Simulation summary

## CdSiP$_{2}$ chalcopyrite, +1.5% uniaxial strain along [100]
PET-OMAD-S (machine-learned potential) results
strain energy: 1.136 meV/atom
uniaxial normal stress (compression negative): 1.101 GPa

## NaAgAl$_{2}$S$_{4}$ (I$\bar{4}$, tetragonal), -2% biaxial strain in the (001) plane
DFT-PBEsol results
strain energy: 2.444 meV/atom
mean in-plane stress σ$_{∥}$ (positive = tensile): -0.922 GPa

## Ga$_{2}$PAs (P3m1, trigonal), +1% biaxial strain in the (0001) plane
GFN1-xTB (tight binding) results
strain energy: 2.029 meV/atom
mean in-plane stress σ$_{∥}$ (positive = tensile): 1.381 GPa

## MgZn$_{2}$In$_{2}$Se$_{6}$ (P1, triclinic), +2% biaxial strain in the (100) plane, other dimensions held
DFT-PBEsol results
strain energy: 5.468 meV/atom
mean in-plane stress σ$_{∥}$ (positive = tensile): 1.627 GPa

## Ge$_{2}$STe (Cm, monoclinic), +0.5% biaxial strain in the (100) plane
DFT-PBEsol results
strain energy: 0.348 meV/atom
mean in-plane stress σ$_{∥}$ (positive = tensile): 0.495 GPa

## 3R-CuAlO$_{2}$, +2% uniaxial strain along [0001]
AM05 results
strain energy: 6.068 meV/atom
uniaxial normal stress (compression negative): 10.09 GPa

## tetradymite-type Sb$_{2}$SeTe$_{2}$, +2.25% shear strain between [1-100] and [0001]
r2SCAN+D3(BJ) results
strain energy: 0.763 meV/atom
τ: 0.331 GPa

## BaMgZrSe4 (P4/nbm), +1.6% biaxial strain in the (001) plane
DFT-PBEsol results
strain energy: 2.524 meV/atom
mean in-plane stress σ$_{∥}$ (positive = tensile): 0.794 GPa